| compound | space group | theory | result | measured |
|---|---|---|---|---|
| scandium tin sulfide Sc2SnS | R-3m, #166 | PBE | ΔHf -1.24 eV/atom | - |
| Fe2VO4 | Imma | r²SCAN | calculated density 5.12 g/cm^3; energy relative to the most stable decomposition products 0 meV per atom; cohesion energy 5.60 eV/atom; total density of states (TDOS) at EF 0.22 per eV per atom | - |
| osmium beryllium silicide Os4Be2Si3 | Amm2, #38 | r²SCAN | calculated density 13.40 g/cm^3; energy relative to the most stable decomposition products 63 meV per atom; cohesion energy 6.37 eV/atom; total density of states (TDOS) at EF 0.33 per eV per atom | - |
| Ir2TeI4 | Cm, #8 | r2SCAN+D3 | volume per atom 31.0 Å3/atom | - |
| NaSn2As2 | R-3m | PBE | ΔHf -0.26 eV/atom | - |
| yttrium manganese indium oxide Y2MnInO6 | Pmc21, #26 | r2SCAN+U | calculated density 5.55 g/cm^3; energy relative to the most stable decomposition products 13 meV per atom | - |
| Hf5Rh3 | P63/mcm | r²SCAN | volume per atom 18.7 Å3/atom | - |
| NiSO4 | Cmcm, #63 | r²SCAN | calculated density 4.03 g/cm^3; energy relative to the most stable decomposition products -97 meV per atom; cohesion energy 4.57 eV/atom | density = 4.01 g/cm³ (orthorhombic (I), X-ray density, X-ray diffraction) |
| Sc5As3P | Cmcm | r²SCAN | calculated density 4.25 g/cm^3; energy relative to the most stable decomposition products 78 meV per atom; cohesion energy 4.96 eV/atom; total density of states (TDOS) at EF 0.47 per eV per atom | - |
| iron ruthenium antimonide FeRuSb | F-43m, #216 | r2SCAN+rVV10 | calculated density 8.62 g/cm^3; energy relative to the most stable decomposition products 154 meV per atom; cohesion energy 4.80 eV/atom; total density of states (TDOS) at EF 0.29 per eV per atom | - |
| Ca-Lu-Mg-Ga compound CaLu3Mg2Ga3 | Amm2, #38 | r²SCAN | volume per atom 22.7 Å3/atom | - |
| ClO2F | Cm, #8 | r2SCAN+rVV10 | lattice energy UL 39.0 kJ mol⁻¹ | - |